Calculated properties

zinc(II) selenide (space group R3m) | r²SCAN (remark: signs depend on the cell's orientation) | linear EO (Pockels) coefficient r<sub>33</sub>: -2.75 pm/V | linear EO (Pockels) coefficient r<sub>13</sub>: 1.29 pm/V | linear EO (Pockels) coefficient r<sub>51</sub>: 1.26 pm/V | linear EO (Pockels) coefficient r<sub>22</sub>: -0.67 pm/V
Sr<sub>2</sub>B<sub>2</sub>S<sub>5</sub> (space group P1) | r²SCAN and r²SCAN+rVV10 (remark: signs depend on the cell's orientation) | linear EO (Pockels) coefficient r<sub>63</sub>: 1.01 pm/V | linear EO (Pockels) coefficient r<sub>22</sub>: 0.98 pm/V | linear EO (Pockels) coefficient r<sub>23</sub>: -0.94 pm/V | linear EO (Pockels) coefficient r<sub>62</sub>: 0.91 pm/V | linear EO (Pockels) coefficient r<sub>33</sub>: 0.88 pm/V | linear EO (Pockels) coefficient r<sub>41</sub>: 0.86 pm/V
Ag3GeF7 (space group Cm) | r²SCAN (remark: signs depend on the cell's orientation) | linear EO (Pockels) coefficient r<sub>31</sub>: 6.44 pm/V | linear EO (Pockels) coefficient r<sub>33</sub>: -3.25 pm/V | linear EO (Pockels) coefficient r<sub>13</sub>: -2.09 pm/V | linear EO (Pockels) coefficient r<sub>51</sub>: -2.08 pm/V | linear EO (Pockels) coefficient r<sub>53</sub>: 2.01 pm/V | linear EO (Pockels) coefficient r<sub>23</sub>: 0.85 pm/V
Rb6HgSe4 (space group P63mc) | r²SCAN and r²SCAN+rVV10 (remark: signs depend on the cell's orientation) | linear EO (Pockels) coefficient r<sub>33</sub>: -2.36 pm/V | linear EO (Pockels) coefficient r<sub>13</sub>: -0.34 pm/V | linear EO (Pockels) coefficient r<sub>51</sub>: 0.22 pm/V
KVO<sub>2</sub>(SO<sub>4</sub>) (space group P2<sub>1</sub>2<sub>1</sub>2<sub>1</sub>) | r²SCAN (remark: signs depend on the cell's orientation) | linear EO (Pockels) coefficient r<sub>63</sub>: -0.54 pm/V | linear EO (Pockels) coefficient r<sub>41</sub>: -0.30 pm/V | linear EO (Pockels) coefficient r<sub>52</sub>: -0.15 pm/V
strontium dithionate (space group R3) | r²SCAN and r²SCAN+rVV10 (remark: signs depend on the cell's orientation) | linear EO (Pockels) coefficient r<sub>22</sub>: -2.49 pm/V | linear EO (Pockels) coefficient r<sub>33</sub>: -0.40 pm/V | linear EO (Pockels) coefficient r<sub>13</sub>: 0.21 pm/V | linear EO (Pockels) coefficient r<sub>51</sub>: 0.10 pm/V | linear EO (Pockels) coefficient r<sub>41</sub>: 0.09 pm/V | linear EO (Pockels) coefficient r<sub>11</sub>: -0.04 pm/V
lithium peroxide (space group P-62m) | r²SCAN (remark: signs depend on the cell's orientation) | linear EO (Pockels) coefficient r<sub>11</sub>: 0.50 pm/V
calcium carbonate (space group P321) | r²SCAN (remark: signs depend on the cell's orientation) | linear EO (Pockels) coefficient r<sub>11</sub>: -1.00 pm/V | linear EO (Pockels) coefficient r<sub>41</sub>: 0.83 pm/V
β-sodium thiophosphate | r²SCAN (remark: signs depend on the cell's orientation) | linear EO (Pockels) coefficient r<sub>41</sub>: -2.68 pm/V
Ba<sub>2</sub>BiAlS<sub>5</sub> (space group Cmc2<sub>1</sub>) | r²SCAN and r²SCAN+rVV10 (remark: signs depend on the cell's orientation) | linear EO (Pockels) coefficient r<sub>51</sub>: -4.37 pm/V | linear EO (Pockels) coefficient r<sub>23</sub>: -2.66 pm/V | linear EO (Pockels) coefficient r<sub>33</sub>: -1.47 pm/V | linear EO (Pockels) coefficient r<sub>13</sub>: -0.84 pm/V | linear EO (Pockels) coefficient r<sub>42</sub>: -0.80 pm/V
Mg<sub>3</sub>Te<sub>2</sub>Se (space group Cc) | r²SCAN and r²SCAN+rVV10 (remark: signs depend on the cell's orientation) | linear EO (Pockels) coefficient r<sub>23</sub>: -0.45 pm/V | linear EO (Pockels) coefficient r<sub>13</sub>: -0.43 pm/V | linear EO (Pockels) coefficient r<sub>31</sub>: 0.01 pm/V | linear EO (Pockels) coefficient r<sub>53</sub>: 0.01 pm/V
β-sodium metaaluminate | r²SCAN (remark: signs depend on the cell's orientation) | linear EO (Pockels) coefficient r<sub>33</sub>: 1.35 pm/V | linear EO (Pockels) coefficient r<sub>23</sub>: -0.86 pm/V | linear EO (Pockels) coefficient r<sub>51</sub>: -0.63 pm/V | linear EO (Pockels) coefficient r<sub>42</sub>: -0.60 pm/V | linear EO (Pockels) coefficient r<sub>13</sub>: -0.59 pm/V